DFT results

| crystal | case | functional | remark | result |
|---|---|---|---|---|
| B interstitial in an amorphous Al2O3 stack sandwiched between TiN(001) electrodes, with 5.2 more O atoms per nm² | 2.5 Å from the outermost atomic plane of the electrode at interface 1, 8.6×10¹³ cm⁻² | DFT (PBEsol) | one site in one model | number of Bader electrons that the electrode gains from the defect 0.96; Bader charge of the B atom 2.35 e |
| O vacancy in an m-HfO2(001) stack contacted on both sides by Ti3AlC(001) electrodes | in monoclinic HfO2, 4.1 Å from the outermost electrode layer at interface 1, site with 4 Hf nearest neighbours, areal density 7.5×10¹³ cm⁻² | r2SCAN meta-GGA | one site in one model | number of Bader electrons that the electrode gains from the defect -0.08; shortest distance across the vacancy, Hf-Hf 3.37 Å |
| Nb on Al's site in a stack of amorphous Al2O3 between Ru(0001) electrodes | mixed O/Ru site (3 O, 2 Ru), 2.1 Å from the electrode's outermost plane at interface 1, 10.5×10¹³ cm⁻² | LAK | one site in one model | number of Bader electrons that the electrode gains from the defect 0.18; Bader charge of the Nb atom 1.96 e |
| Ti substituting for Al in a stack of amorphous Al2O3 sandwiched between Mo(110) electrodes, with 6.2 nm⁻² of excess O | in amorphous Al2O3, 9.4 Å from the outermost electrode layer at interface 2, site with 4 O nearest neighbours, areal density 8.9×10¹³ cm⁻² | LAK | one site in one model; a level is partly filled, so the charge isn't a whole one | number of Bader electrons that the electrode gains from the defect 0.16; Bader charge of the Ti atom 2.09 e |